Simulation summary

compound  symmetry  method  compression modulus [GPa]
InAlO3  No. 161  SevenNet-l3i5+D3(BJ) (machine-learned potential)  174
InAlSbAs  No. 156  SevenNet-0 (machine-learned potential)  48
Sn2Pb2SeS3  No. 123  DFT (LDA)  65
Pb6S5Se  No. 12  MACE-MPA-0 (machine-learned potential)  49
KRbNiO2  No. 63  DFT (PBE)  25
SnGe2SiO8  No. 44  DFT (PBEsol)  230
Sc2In2AlGa3N8  No. 12  PET-MAD-S 1.6 (machine-learned potential)  226
Na4TlCl4Br  No. 166  DFT (PBEsol)  24
ScGaAl2O6  No. 146  DFT (LDA)  230
MoCrAl  No. 107  SevenNet-l3i5 (machine-learned potential)  171
Sc3InAlN5  R3m  DFT (PBEsol)  213
Mg2CdZnO4  P3m1  DFT (PBE)  106
ordered CuI0.25Cl0.75  No. 215  DFT (PBEsol)  57
ordered Si0.75Ge0.25C  No. 221  GFN1-xTB (tight binding)  215
Ti2TaNbSi8  No. 21  PET-OMat-S (machine-learned potential)  159
Al6Ga2PAs7  No. 8  MACE-MPA-0 (machine-learned potential)  81